Computed values

Crystal & Space group & System & Theory & Substitution energy [eV] \\
\hline
Zr4GaAl & P4/mcc & Zn at the Ga position, sublattice concentration 1/4 & PBEsol & 1.08 \\